Calculated properties

## LaNi3 (space group #166)
PBE results
remark: doubtful
electronic density of states near the Fermi level (within about 0.4 eV): 0.832 states/eV per atom